## (001)-oriented WSTe surface (space group F-43m, cubic), t_film = 5.1 Å
HSE12s results
remark: doubtful
calculated minimum vertical band gap: 0.501 eV

## SrPbHf2O6 (space group Amm2), Sn substituting for Pb, 1 in 4
HSE06 results
calculated maximum gap around the Fermi energy: 4.254 eV
calculated HOMO-LUMO gap: 4.254 eV

## KNaZn3O4 (space group Cm), neutral Zn vacancy (site 3 of 3), 27-atom cell, from the pure elements
r2SCAN+D4 results
formation enthalpy: 5.29 eV

## CaRu2S6 (space group P-31m, trigonal)
PBEsol+DMFT results
largest paramagnetic-state d-shell local moment at long times: 0.038 μB
largest unscreened (instantaneous) d-shell local moment: 1.334 μB

## (0001)-oriented Ba3RhC3N3 surface (space group P6_3/m, hexagonal), t_film = 11.5 Å
r2SCAN results
average distance from each atom to its closest neighbor: 1.761 Å
distance between the top and bottom atomic planes of the slab: 8.734 Å
separation of the closest pair of atoms: 1.227 Å

## Fe4IrAl5 (space group P4/mmm, tetragonal)
PBEsol+DMFT results
largest paramagnetic-state d-shell local moment at long times: 0.616 μB
largest unscreened (instantaneous) d-shell local moment: 1.733 μB
quasiparticle mass enhancement 1/Z: 1.673

## (001)-oriented Pd6CuGa5 surface (space group P2/m, monoclinic), t_film = 6.1 Å
PBEsol results
workfunction: 4.71 eV

## Cs2SnCl2I2 (space group I4/mmm, tetragonal)
TM results
average electron effective mass: 0.29 m_0

## CaIrGa3 (space group I4mm, tetragonal)
r2SCAN-L results
remark: doubtful: it includes the strain energy of another functional's geometry
formation enthalpy: -0.53 eV atom⁻¹

## TiNi2Te3 (space group P2_1/m, monoclinic)
r2SCAN+D3(BJ) results
formation enthalpy: -0.52 eV atom⁻¹

## Ba4Au5Ge3 (space group Cm, monoclinic), neutral vacancy on the Ba sublattice (V_Ba) (next to 6 Au, 1 Ba and 6 Ge), 36 atoms per supercell, pure elements as reference
optB88-vdW results
remark: doubtful: it includes the strain energy of another functional's geometry
formation enthalpy: 3.47 eV

## (100)-oriented Rh4Ni3Ge surface (space group I4/mmm, tetragonal), t_film = 7.6 Å
vdW-DF-C09 results
workfunction: 4.94 eV